Rb$_{2}$B$_{12}$H$_{12}$ (space group Fm-3), (111)-oriented surface, outermost layer 3 H, subsurface Rb, from the bulk band edges / HSE06 / electron affinity 0.81 eV
K2MoO4 (space group C2/m), (001) surface, ending in O over O and K, from the bulk band edges / HSE06 / electron affinity 1.83 eV
Ba$_{3}$Y$_{2}$O$_{6}$ (space group I4/mmm), (101)-oriented surface, outermost layer O, subsurface Y, from the bulk band edges / r²SCAN / electron affinity 1.00 eV
GeSiS4 (space group I-4), (101) surface, ending in half a plane of S over S and Si, from the bulk band edges / HSE06 / electron affinity 4.85 eV